DFT results

1. α-cristobalite SiO2(101) surface with 4.9 single silanol groups per nm², band of the antisymmetric C-H stretch of CH3 bonded to N (the lower in wavenumber of 2 such; 4 modes per cell) at the reacting site after the step O-SiMe3* + SiH(NMe2)3 → O-SiH(NMe2)2* + SiMe3(NMe2) (earlier: SiMe3(NMe2) binds at O-H and loses NMe2 as HNMe2), 1.6 nm² cell: r²SCAN+rVV10 (remark: such values missed their lab check in r2SCAN+rVV10; the product may have lower forms) lowest harmonic frequency in the band 3004 cm-1, highest harmonic frequency in the band 3047 cm-1, harmonic vibrational frequency for an electric field normal to the surface 3008 cm-1, infrared absorption wavenumber (harmonic approx., in-plane field) 3025 cm-1